First-principles data

- V_O + NH complex near the a-SiO2/a-InGaZnO4 interface, 3.3 Å into the amorphous InGaZnO4 from interface 1: HISS (remark: one site in one model; includes a wider rearrangement of the stack; a lower structure may be missing; the passivant doesn't stay bonded at the defect; an unsure charge correction; its depth differs with its charge; not checked against measurements) binding energy relative to an isolated NH radical (positive if bound) with the Fermi level at the valence band maximum of amorphous InGaZnO4 9.52 eV, binding energy relative to an isolated NH radical (positive if bound) with the Fermi level at midgap of amorphous InGaZnO4 2.49 eV
- a regular Si-Si bond with added NH near the interface of Si4O5N2 on Si(001), 0.1 Å into the amorphous Si4O5N2 from interface 2: HISS (remark: one site in one model; a lower state of another sort isn't counted; a lower structure may be missing; the passivant doesn't stay bonded at the defect; the defect moves or rebonds away from this site; not checked against measurements) NH-radical binding energy (bound if >0), q = 0 before and after binding 4.81 eV, energy released on binding a free NH radical, EF at the VBM of Si 4.81 eV, NH-radical binding energy, positive if bound, Fermi level at the gap center of Si 4.81 eV, E_bind (gas-phase NH radical reference, >0 = bound), EF = E_CBM of Si 4.81 eV